Simulation summary

Calculations on an ordered monolayer of the thiol C6H6S (R-SH → RS* + H*, R = phenyl, H* on a surface anion) on clean wurtzite ZnO(10-10) slab (grafting density 3.98 molecules/nm², 2 per simulation cell) with rev-vdW-DF2 (remark: this kind of calculation missed its lab check; such tilts were far too large) yield a mean tilt angle θ of the tails relative to the surface normal of 38.5 °.
Calculations on an ordered monolayer of the thiol C18H38S (R-SH → RS* + ½ H2, R = octadecyl) on clean NiAl(110) surface (grafting density 3.46 molecules/nm², 2 per simulation cell) with rev-vdW-DF2 (remark: this kind of calculation missed its lab check; such tilts were far too large) yield a mean tilt angle θ of the tails relative to the surface normal of 54 °.
With rev-vdW-DF2, we obtain for an ordered monolayer of the thiol C10H5F17S (R-SH → RS* + H*, R = 1H,1H,2H,2H-perfluorodecyl, H* on a surface anion) on bare rutile TiO2(110) (3.49 molecules per nm², 2 per cell) (remark: this kind of calculation missed its lab check; sensitive to the slab's thickness; such tilts were far too large; protons moved, so the layer isn't quite the equation's product) a mean tilt angle θ of the tails relative to the surface normal of 24 °.
With rev-vdW-DF2, we obtain for an ordered monolayer of the carboxylic acid C7HF5O2 (R-COOH → RCOO* + H*, R = pentafluorophenyl, H* on a surface anion) on clean GaN(10-10) surface (grafting density 4.06 molecules/nm², 2 per simulation cell) (remark: this kind of calculation missed its lab check; such tilts were far too large) a mean tilt angle θ of the tails relative to the surface normal of 22.5 °.
With rev-vdW-DF2, we obtain for an ordered monolayer of the thiol C7H8S (R-SH → RS* + ½ H2, R = benzyl) on bare Pt(111) (4.28 molecules per nm², 2 per cell) (remark: this kind of calculation missed its lab check; such tilts were far too large) a mean tilt angle θ of the tails relative to the surface normal of 41 °.
With rev-vdW-DF2, we obtain for an ordered monolayer of the alcohol C8H18O (R-OH → RO* + H*, R = octyl, H* on a surface anion) on clean AlN(10-10) surface (grafting density 4.32 molecules/nm², 2 per simulation cell) (remark: this kind of calculation missed its lab check; such tilts were far too large) a mean tilt angle θ of the tails relative to the surface normal of 44 °.
Calculations on an ordered monolayer of the carboxylic acid C12H25NO2 (R-COOH → RCOO* + ½ H2, R = 11-aminoundecyl) on bare Ag(111) (3.97 molecules per nm², 2 per cell) with rev-vdW-DF2 (remark: this kind of calculation missed its lab check; such tilts were far too large) yield a mean tilt angle θ of the tails relative to the surface normal of 50 °.
Calculations on an ordered monolayer of the thiol C18H38S (R-SH → RS* + ½ H2, R = octadecyl) on bare CoSi2(111), ending in a Si-Co-Si trilayer (grafting density 5.47 molecules/nm², 2 per simulation cell) with rev-vdW-DF2 (remark: this kind of calculation missed its lab check; such tilts were far too large) yield a mean tilt angle θ of the tails relative to the surface normal of 36.5 °.
Calculations on an ordered monolayer of the carboxylic acid C7HF5O2 (R-COOH → RCOO* + ½ H2, R = pentafluorophenyl) on pristine Cu(100) (grafting density 3.16 molecules/nm², 2 per simulation cell) with rev-vdW-DF2 (remark: this kind of calculation missed its lab check; such tilts were far too large) yield a mean tilt angle θ of the tails relative to the surface normal of 43 °.
Calculations on an ordered monolayer of the sulfonic acid C6H6O3S (R-SO3H → RSO3* + H*, R = phenyl, H* on a surface anion) on pristine (110) surface of rutile SnO2 (grafting density 3.11 molecules/nm², 2 per simulation cell) with rev-vdW-DF2 (remark: this kind of calculation missed its lab check; sensitive to the slab's thickness; such tilts were far too large) yield a mean tilt angle θ of the tails relative to the surface normal of 47 °.
Calculations on an ordered monolayer of the amine C18H39N (R-NH2 → RNH2*, R = octadecyl) on pristine Ni(111) (grafting density 5.5 molecules/nm², 2 per simulation cell) with rev-vdW-DF2 (remark: this kind of calculation missed its lab check; such tilts were far too large) yield a mean tilt angle θ of the tails relative to the surface normal of 21.5 °.
Calculations on an ordered monolayer of the thiol C11H25NS (R-SH → RS* + ½ H2, R = 11-aminoundecyl) on clean RuAl(110) surface (grafting density 3.19 molecules/nm², 2 per simulation cell) with rev-vdW-DF2 (remark: this kind of calculation missed its lab check; r2SCAN+rVV10's magnetism here may be an artefact; such tilts were far too large) yield a mean tilt angle θ of the tails relative to the surface normal of 56.5 °.